a collision-limit estimate on ωB97M-V//PBE0-D3(BJ) run on gas-phase reaction CrCl → Cr + Cl (remark: not checked against measurements) finished: maximum possible log10 k∞ at 200 °C, k∞ in s⁻¹ = -27.7, maximum possible log10 k∞ at 300 °C, k∞ in s⁻¹ = -20.3, maximum possible log10 k∞ at 400 °C, k∞ in s⁻¹ = -15.2
harmonic transition-state theory on optB88-vdW//rev-vdW-DF2 run on the reaction CH3CHCH* → CH3CHC* + H* on Al-terminated θ-CuAl2(001) (remark: the same calculation in rev-vdW-DF2 missed its lab check on barriers) finished: log10(k_f/s⁻¹) at 200 °C = 2.6, log10(k_f/s⁻¹) at 300 °C = 4.6, log10(k_f/s⁻¹) at 400 °C = 5.9, log₁₀(k_−1/s⁻¹), reverse step, per site with θ = 1 for each reacting adsorbate, T = 300 °C = 9.0